Calculated properties

Q: What does DFT (r2SCAN) give for Ag₃Ni₂O₄ (P6₃/mmc, no. 194)?
A: The wavelength (dip in reflectance) is 520 nm and the reflectance (dip in reflectance) is 30 %.

Task: estimate the DFT (r2SCAN) result for Y3Mg2Pd2 (Cmmm).
Answer: log moment slope with log volume 1.77 and hydrostatic bulk modulus 57.4 GPa

Task: estimate the r2SCAN+rVV10 result for Pb3SI3Br (P21/m).
Answer: mean Bader charge (Pb) 1.07 e, mean Bader charge (S) -0.96 e, mean Bader charge (I) -0.53 e and mean Bader charge (Br) -0.65 e

Q: What does DFT (r2SCAN) give for BaV₂As₂ (I4/mmm, no. 139)?
A: The electrons per atom (filled shells, Ba 5p) is 6.0, the band centre from the Fermi level (filled shells, Ba 5p) is -13.93 eV, the electrons per atom (filled shells, V 3d) is 3.9, the band centre from the Fermi level (filled shells, V 3d) is -1.58 eV, the electrons per atom (filled shells, As 4s) is 1.7 and the band centre from the Fermi level (filled shells, As 4s) is -11.03 eV.